crystal  space group  method  ΔEf [eV per atom]
Heusler Au2ZrIn  Fm-3m  PBEsol  -0.51